| formula | space group | method | calculated bandgap energy [eV] |
|---|---|---|---|
| NaPAsI | P4mm | HSEsol | 1.30 |